Calculations on InAl3AsSb3 [R3m] with mBEEF yield a heat of formation of -0.31 eV per atom.
With r²SCANh, we obtain for Au2Cs3Br [No. 71] (pressurized to 4 GPa) a theoretical VBM–CBM gap of 2.24 eV.
With BLYP, we obtain for Sr2CaLaIr [P4/mmm] a heat of formation of -0.35 eV per atom.
Calculations on InAlB2PAs3 [No. 8] with mBJ yield an electron effective mass m* of 0.30 m_0.